Calculated properties

2×1-reconstructed Si(001) with rebonded SB steps, otherwise H-terminated, reaction Si2H6(g) → Si2H5* + H* (dissociative adsorption) at the two atoms of the upper terrace's last dimer (bare Si and bare Si), A = 4.73 nm² per surface cell by transition-state theory on HSE06-D3(BJ)//r²SCAN+rVV10 with a ωB97M-V cluster correction (remark: r2SCAN+rVV10 missed its lab check on barriers; a bare dimer is flat rather than buckled in some state) → log10 of the rate in s⁻¹ per unoccupied site for gas-phase reactant at 1 Torr crossing the barrier at 400 °C 3.0, log10 of the rate in s⁻¹ per unoccupied site for gas-phase reactant at 1 Torr crossing the barrier at 600 °C 2.7, log10 of the rate in s⁻¹ per unoccupied site for gas-phase reactant at 1 Torr crossing the barrier at 800 °C 2.5, log10 of the rate in s⁻¹ per unoccupied site for gas-phase reactant at 1 Torr crossing the barrier at 1000 °C 2.5